We ran r2SCAN meta-GGA on a neutral vacant oxygen site in CaRuO4 (#2) and found that its change in total supercell magnetisation on introducing a vacancy is 0.00 μB.
We ran r2SCAN meta-GGA on a neutral vacant magnesium site in Mg5Au4Zn4 (#87) and found that its change in total supercell magnetisation on introducing a vacancy is 0.00 μB.
We ran r2SCAN+rVV10 on a neutral vacant selenium site in defect chalcopyrite CdGa2Se4 and found that its change in total supercell magnetisation on introducing a vacancy is 0.00 μB.
When a neutral vacant calcium site in CaAg (#221) is calculated with r2SCAN meta-GGA, the change in total supercell magnetisation on introducing a vacancy is 0.00 μB.
We ran HSE06 hybrid DFT on a neutral vacant selenium site in CdZn4Se4S (#44) and found that its change in total supercell magnetisation on introducing a vacancy is 0.00 μB.
When a neutral O vacancy in Na2SrAl4Si4O16 (Iba2) is calculated with r2SCAN meta-GGA, the change in total supercell magnetisation on introducing a vacancy is 0.00 μB.
We ran r2SCAN+rVV10 on a neutral vacant sulfur site in Pb2ZrS4 (#55) and found that its change in total supercell magnetisation on introducing a vacancy is 0.00 μB.
We ran r2SCAN+rVV10 on a neutral vacant fluorine site in HgF2 (#225) and found that its change in total supercell magnetisation on introducing a vacancy is 0.00 μB.
When a neutral vacant gallium site in LuPdGa (#62) is calculated with r2SCAN meta-GGA, the change in total supercell magnetisation on introducing a vacancy is 0.00 μB.
When a neutral vacant oxygen site in wolframite NiWO4 is calculated with r2SCAN meta-GGA, the change in total supercell magnetisation on introducing a vacancy is 0.00 μB.
We ran r2SCAN meta-GGA on a neutral vacant silver site in SrAgP (#194) and found that its change in total supercell magnetisation on introducing a vacancy is 0.00 μB.
When a neutral vacant terbium site in TbPt2Be2 (#139) is calculated with r2SCAN meta-GGA (remark: 4f moments left out), the change in total supercell magnetisation on introducing a vacancy is 0.00 μB.
When a neutral vacant lanthanum site in LaAuSb2 (#129) is calculated with r2SCAN meta-GGA, the change in total supercell magnetisation on introducing a vacancy is 0.00 μB.
We ran r2SCAN meta-GGA on a neutral vacant nitrogen site in ZnTi4N3 (#194) and found that its change in total supercell magnetisation on introducing a vacancy is 0.00 μB.
When a neutral vacant carbon site in ZrNb3C4 (#166) is calculated with r2SCAN meta-GGA, the change in total supercell magnetisation on introducing a vacancy is 0.00 μB.
We ran r2SCAN+rVV10 on a neutral vacant aluminum site in ordered Ga0.5Al0.5Sb (#115) and found that its change in total supercell magnetisation on introducing a vacancy is 0.00 μB.
When a neutral vacant oxygen site in NaPd3O4 (#223) is calculated with r2SCAN meta-GGA, the change in total supercell magnetisation on introducing a vacancy is 0.00 μB.
When a neutral vacant scandium site in SrSc4Pt5 (#123) is calculated with r2SCAN meta-GGA, the change in total supercell magnetisation on introducing a vacancy is 0.00 μB.
When a neutral vacant zinc site in BaIrZn3 (#74) is calculated with r2SCAN meta-GGA, the change in total supercell magnetisation on introducing a vacancy is 0.00 μB.
When a neutral vacant oxygen site in orthorhombic In2W3O12 is calculated with r2SCAN meta-GGA, the change in total supercell magnetisation on introducing a vacancy is 0.00 μB.
When a neutral vacant sulfur site in Zr2S3 (#12) is calculated with r2SCAN meta-GGA, the change in total supercell magnetisation on introducing a vacancy is 0.00 μB.
We ran r2SCAN+rVV10 on a neutral Se vacancy in AgHg2GaSe4 (I-42m) and found that its change in total supercell magnetisation on introducing a vacancy is 0.00 μB.
We ran r2SCAN meta-GGA on a neutral vacant nitrogen site in SrBe2N2 (#140) (remark: unsure) and found that its change in total supercell magnetisation on introducing a vacancy is 0.00 μB.
We ran r2SCAN meta-GGA on a neutral vacant germanium site in Zr2GeN (#194) and found that its change in total supercell magnetisation on introducing a vacancy is 0.00 μB.
When a neutral vacant copper site in AgCuZnSiTeS3 (#1) is calculated with r2SCAN meta-GGA, the change in total supercell magnetisation on introducing a vacancy is 0.00 μB.
We ran r2SCAN meta-GGA on a neutral N vacancy in Ba5Si2N6 (P212121) and found that its change in total supercell magnetisation on introducing a vacancy is 1 μB.
When a neutral vacant nitrogen site in Hf2TiN3 (#139) is calculated with r2SCAN meta-GGA, the change in total supercell magnetisation on introducing a vacancy is 0.00 μB.
We ran r2SCAN+rVV10 on a neutral Cu vacancy in Cu2Al2Te3S (C2) and found that its change in total supercell magnetisation on introducing a vacancy is 0.00 μB.
We ran r2SCAN meta-GGA on a neutral vacant praseodymium site in Pr3Ir4Si4 (#71) (remark: 4f moments left out) and found that its change in total supercell magnetisation on introducing a vacancy is 0.00 μB.
When a neutral vacant manganese site in MnFe3Al4 (#139) is calculated with r2SCAN meta-GGA, the change in total supercell magnetisation on introducing a vacancy is -3.43 μB.
When a neutral Pt vacancy in IrPt2 (P-3m1) is calculated with r2SCAN meta-GGA, the change in total supercell magnetisation on introducing a vacancy is 0.00 μB.
We ran r2SCAN+rVV10 on a neutral vacant oxygen site in zircon ScVO4 and found that its change in total supercell magnetisation on introducing a vacancy is 0.00 μB.